Simulation summary

DFT-r2SCAN gives La3Si2O7Cl3 (P21) an electron effective mass along b of 13 m₀. DFT-r2SCAN gives V2Co3B2 (Cmmm) an imaginary dielectric function ε2 (interband only) at 3 eV of 18 and an imaginary dielectric function ε2 (interband only) at 5 eV of 8.1. DFT-r2SCAN gives Y4ScAg3 (Pmmm) a magnetization of 0.023 T and a degree of spin polarisation at the Fermi energy of 19 %. DFT-r2SCAN predicts that Y6Cu2Au (Immm) has a n(Y 4d) per atom summed over filled states of 2.1, an occupied Y 4d band center relative to the Fermi level of -1.39 eV, a n(Cu 3d) per atom summed over filled states of 9.7, an occupied Cu 3d band center relative to the Fermi level of -3.43 eV, a n(Au 5d) per atom summed over filled states of 9.5 and an occupied Au 5d band center relative to the Fermi level of -4.85 eV.